DFT results

## hafnon (hafnium orthosilicate), Si_Hf–B_Si center, charge -2, Cs symmetry, atom: the defect's B, with 4 O as neighbours
DFT (r2SCAN) results
single-atom (Einstein) wavenumber (stiffest axis, with all other atoms held): 856 cm-1
single-atom (Einstein) wavenumber (middle axis, with all other atoms held): 823 cm-1
single-atom (Einstein) wavenumber (softest axis, with all other atoms held): 640 cm-1

## bare InAs(110), etch step *AsH + HF(g) → F (on 1 In) + *AsH-H (HF splitting its H-F bond; once the site has reacted with 1 HF), 1.57 nm² cell
HSE06-D3(BJ)//r²SCAN+rVV10 results
remark: its k-points omit Γ, so the gap may be too wide
calculated gap of the thin slab with its surface states (before the step): 2.04 eV
highest occupied level of the slab (before the step, relative to vacuum): -5.81 eV
lowest unoccupied level of the slab (before the step, relative to vacuum): -3.77 eV

## perovskite cell of 8 BaTiO3 units with co-substitution of 1 Ti by Mg and 2 Ba by La, most stable configuration found, relaxed to zero stress, Amm2, apc ≤ bpc ≤ cpc
DFT (LDA) results
remark: not checked against measurements
lattice constant a: 3.915 Å
lattice constant b: 3.938 Å
lattice constant c: 3.938 Å
volume per formula unit: 60.73 Å³
mean bond angle at the anions that join octahedra: 174.2 degrees
largest deviation of a cell angle from 90°: 0.2 degrees

## 4H-SiC (space group P6₃mc) in which O replaces 2.78% of the Si atoms (1.3×10²¹ cm⁻³), periodic array of neutral dopants, site beside 4 C (hexagonal), at the undoped r2SCAN lattice, fourth-lowest competing form, site symmetry 3m
DFT (r2SCAN) results
remark: not checked against measurements
energy relative to the preferred form with site symmetry m: 0.48 eV
mean nearest-neighbor distance of O: 1.954 Å
shortest nearest-neighbor distance of O: 1.841 Å
longest nearest-neighbor distance of O: 2.294 Å
displacement of O from the lattice site: 0.22 Å